La-doped polar orthorhombic Hf₀.₅Zr₀.₅O₂ (Pca2₁) with La on 6.25% of cation sites and charge-compensating vacancies on 1.56% of O sites, (111) thin film under -2% biaxial strain, one quasirandom Hf₁₅Zr₁₅La₂O₆₃ supercell; r2SCAN (remark: not checked against measurements); mean static dielectric constant at fixed strain 24.0; low-frequency dielectric constant along the growth direction at constant strain 26.1; average ion-clamped dielectric constant ε_∞ 4.83; static dielectric constant for E ∥ a (long axis), clamped cell 21.1; ε_b at fixed strain (static) 24.6; polar-axis (c) static dielectric constant, strain-clamped 26.4
HfO₂ with the monoclinic P21/c structure, Mg acceptors on 6.25% of the cation sublattice, O-site vacancies (3.12%) providing charge compensation, epitaxially strained to the (111) plane of the polar phase at +2% biaxial strain, in its own lowest-energy orientation, single Hf₃₀Mg₂O₆₂ SQS; PBEsol (remark: not checked against measurements); mean static dielectric constant at fixed strain 19.3; ε_⊥ at constant strain (long axis ≈55°, twofold axis ≈55° to the film normal, normal within the obtuse monoclinic angle) 18.8; average ion-clamped dielectric constant ε_∞ 4.94; smallest principal static relative permittivity, strain-clamped 16.2; intermediate principal static κ at fixed strain 19.5; maximum principal static dielectric constant, strain-clamped 22.1
monoclinic (P21/c) ZrO2 with Sc on 12.5% of the cation sites and compensating vacancies on 3.12% of the O sites, stress-free, one quasi-random Zr28Sc4O62 cell; r2SCAN+rVV10; mean static dielectric constant at fixed strain 18.9; smallest principal static relative permittivity, strain-clamped 16.2; intermediate principal static κ at fixed strain 19.8; maximum principal static dielectric constant, strain-clamped 20.8
t-Hf₀.₅Zr₀.₅O₂:Ba (P42/nmc) with 3.12% Ba on the cation sublattice and 1.56% charge-compensating V_O on the O sublattice, epitaxially strained to the (001) plane of the polar phase at -2% biaxial strain, in its own lowest-energy orientation, single Zr₁₆Hf₁₅BaO₆₃ SQS; r2SCAN+rVV10 (remark: this method missed its lab check; the tetragonal cell is distorted, and is tetragonal only on average); mean static dielectric constant at fixed strain 30.6; zero-frequency relative permittivity along the film normal at constant strain, with the tetrad axis parallel to the normal 25.8; smallest principal static relative permittivity, strain-clamped 25.5; intermediate principal static κ at fixed strain 29.9; maximum principal static dielectric constant, strain-clamped 36.3
Sc-doped polar orthorhombic ZrO₂ (Pca2₁) with Sc on 18.8% of cation sites and charge-compensating vacancies on 4.69% of O sites, fully relaxed Zr₂₆Sc₆O₆₁ supercell, one special quasi-random structure; r2SCAN (remark: a more distorted form of the stress-free polar phase is lower); mean static dielectric constant at fixed strain 28.7; static dielectric constant for E ∥ a (long axis), clamped cell 22.2; ε_b at fixed strain (static) 27.7; polar-axis (c) static dielectric constant, strain-clamped 36.3
HfO₂ with the monoclinic P21/c structure, Ca acceptors on 9.38% of the cation sublattice, O-site vacancies (4.69%) providing charge compensation, fully relaxed Hf₂₉Ca₃O₆₁ supercell, one special quasi-random structure; r2SCAN+rVV10; mean static dielectric constant at fixed strain 16.5; smallest principal static relative permittivity, strain-clamped 14.6; intermediate principal static κ at fixed strain 17.0; maximum principal static dielectric constant, strain-clamped 17.9
polar orthorhombic (Pca21) Hf0.5Zr0.5O2 with N on 3.12% of the anion sites and compensating vacancies on 1.56% of the O sites, (001) film at +2% biaxial strain, one quasi-random Hf16Zr16O61N2 cell; r2SCAN (remark: not checked against measurements); mean static dielectric constant at fixed strain 26.0; low-frequency dielectric constant along the growth direction at constant strain 26.9; average ion-clamped dielectric constant ε_∞ 4.93; static dielectric constant for E ∥ a (long axis), clamped cell 21.9; ε_b at fixed strain (static) 29.0; polar-axis (c) static dielectric constant, strain-clamped 26.9
polar orthorhombic (Pca21) HfO2 with In on 6.25% of the cation sites and compensating vacancies on 1.56% of the O sites, (001) film at -2% biaxial strain, one quasi-random Hf30In2O63 cell; r2SCAN (remark: not checked against measurements); mean static dielectric constant at fixed strain 19.8; low-frequency dielectric constant along the growth direction at constant strain 21.3; average ion-clamped dielectric constant ε_∞ 4.68; static dielectric constant for E ∥ a (long axis), clamped cell 17.5; ε_b at fixed strain (static) 20.5; polar-axis (c) static dielectric constant, strain-clamped 21.3
tetragonal (P42/nmc) Hf0.5Zr0.5O2 with Y on 12.5% of the cation sites and compensating vacancies on 3.12% of the O sites, clamped to the polar phase's (001) plane at -2% biaxial strain, in its own lowest orientation, one quasi-random Hf14Zr14Y4O62 cell; LDA (remark: the same calculation in r2SCAN+rVV10 missed its lab check); mean static dielectric constant at fixed strain 29.4; zero-frequency relative permittivity along the film normal at constant strain, with the tetrad axis parallel to the normal 24.3; smallest principal static relative permittivity, strain-clamped 24.3; intermediate principal static κ at fixed strain 31.5; maximum principal static dielectric constant, strain-clamped 32.4
anatase TiO₂ with 1 Ti replaced by Zr in a supercell of 8 formula units, (001) film at -2% biaxial strain, space group P1, the ideal anatase cell's axes a ≤ b, single domain at 0 K and fixed strain; r2SCAN+rVV10 with PBEsol's Born charges and ε∞ (remark: this method missed its lab check); mean static relative permittivity 36.4; out-of-plane static dielectric constant 25.8; static dielectric constant along a 41.7; static ε_r along b 41.7; static permittivity parallel to the c axis 25.8
P21/c ZrO₂ with 6.25% of the cations replaced by Gd and 6.25% by Ta, fully relaxed Zr₂₈Gd₂Ta₂O₆₄ supercell, one special quasi-random structure; PBEsol; mean static dielectric constant at fixed strain 21.2; smallest principal static relative permittivity, strain-clamped 17.1; intermediate principal static κ at fixed strain 22.2; maximum principal static dielectric constant, strain-clamped 24.2
rutile-structured TiO₂ with 2 aluminum substituted for titanium and 1 missing oxygen atom per 8 formula units, lowest arrangement found, (101) film strained 50% of the way to the lattice of MoO2, space group P1, the ideal rutile cell's axes, single domain at 0 K and fixed strain; PBEsol (remark: the same calculation in r2SCAN+rVV10 missed its lab check; the cell is polar, so this may be a frozen ferroelectric's response; undoped rutile TiO2 comes out much too soft); mean static relative permittivity 49.7; out-of-plane static dielectric constant 71.6; static dielectric constant along a 27.4; static ε_r along b 29.7; static permittivity parallel to the c axis 92.1